{"formula": "ScZrFe₄", "sg": "F4̄3m", "xc": "DFT-r2SCAN", "bulk modulus [GPa]": 132}
{"formula": "BaTa₂Se₂S₂", "sg": "Pmm2", "xc": "r2SCAN+rVV10", "bulk modulus [GPa]": 77}
{"formula": "Cs₅Ge₂TeS₆", "sg": "P1̄", "xc": "DFT-r2SCAN", "bulk modulus [GPa]": 14}
{"formula": "MgCrAs", "sg": "P4/nmm", "xc": "DFT-r2SCAN", "bulk modulus [GPa]": 74}
{"formula": "Cu3Fe3Sc5CrO15", "sg": "P31m", "xc": "r2SCAN+U", "bulk modulus [GPa]": 166}
{"formula": "Mn2Ni", "sg": "Pnma", "xc": "DFT-r2SCAN", "bulk modulus [GPa]": 114}
{"formula": "YSc₃O₆", "sg": "R3", "xc": "DFT-PBEsol", "bulk modulus [GPa]": 171}
{"formula": "CeAgCl₆", "sg": "P2₁/c", "xc": "r2SCAN+U", "bulk modulus [GPa]": 18}
{"formula": "Sc3Fe2Si3", "sg": "Cmcm", "xc": "DFT-r2SCAN", "bulk modulus [GPa]": 110}
{"formula": "Fe₅CoP₃", "sg": "Amm2", "xc": "DFT-r2SCAN", "bulk modulus [GPa]": 224}
{"formula": "Zr₂TiCo₃NiSn₃", "sg": "P3m1", "xc": "DFT-PBEsol", "bulk modulus [GPa]": 153}
{"formula": "SmFe₄Al₈", "sg": "P1", "xc": "DFT-r2SCAN", "bulk modulus [GPa]": 110}
{"formula": "YPdAs", "sg": "Pnma", "xc": "DFT-r2SCAN", "bulk modulus [GPa]": 115}
{"formula": "BaIn₂Ge₆As₂", "sg": "P6₃/mmc", "xc": "DFT-r2SCAN", "bulk modulus [GPa]": 58}
{"formula": "Ni₃IrSb₈", "sg": "P2/m", "xc": "DFT-r2SCAN", "bulk modulus [GPa]": 102}
{"formula": "CeTh₂P₂N₂", "sg": "R3̄m", "xc": "DFT-r2SCAN", "bulk modulus [GPa]": 112}
{"formula": "FePdAl₂", "sg": "Fm3̄m", "xc": "r2SCAN+rVV10", "bulk modulus [GPa]": 143}
{"formula": "ThCo₂", "sg": "I4₁/amd", "xc": "DFT-r2SCAN", "bulk modulus [GPa]": 111}
{"formula": "Al2IrO6", "sg": "P-31c", "xc": "DFT-r2SCAN", "bulk modulus [GPa]": 221}
{"formula": "Fe₇(BF₄)₂F₁₈", "sg": "P1̄", "xc": "r2SCAN+U", "bulk modulus [GPa]": 25}
{"formula": "Ba₃Ti₂O₇", "sg": "Fmm2", "xc": "DFT-r2SCAN", "bulk modulus [GPa]": 101}
{"formula": "Ti3Ta2N4", "sg": "P-3m1", "xc": "DFT-r2SCAN", "bulk modulus [GPa]": 295}
{"formula": "Ti₇Co₃Zn₂C₇", "sg": "P4/mmm", "xc": "DFT-PBEsol", "bulk modulus [GPa]": 229}
{"formula": "Cs₂MnInF₆", "sg": "P4₂/mmc", "xc": "DFT-r2SCAN", "bulk modulus [GPa]": 45}
{"formula": "FeCoP", "sg": "P-62m", "xc": "DFT-r2SCAN", "bulk modulus [GPa]": 200}
{"formula": "MnSe", "sg": "P6₃mc", "xc": "DFT-r2SCAN", "bulk modulus [GPa]": 52}
{"formula": "fcc Rh", "xc": "DFT-r2SCAN", "bulk modulus [GPa]": 283, "expt.": "bulk modulus = 267 GPa (polycrystal, 298 K)"}
{"formula": "Mg₃VO₄", "sg": "Pm3̄m", "xc": "r2SCAN+U", "bulk modulus [GPa]": 172}
{"formula": "AgMn₂AlTe₄", "sg": "I4̄2m", "xc": "r2SCAN+rVV10", "bulk modulus [GPa]": 46}
{"formula": "Fe2ScF9", "sg": "P-3m1", "xc": "r2SCAN+U", "bulk modulus [GPa]": 109}
{"formula": "CrTi₃Se₆S₂", "sg": "R3̄m", "xc": "r2SCAN+rVV10", "bulk modulus [GPa]": 51}
{"formula": "LiNbO3-type FeInO₃", "sg": "R3c", "xc": "r2SCAN+U", "bulk modulus [GPa]": 186}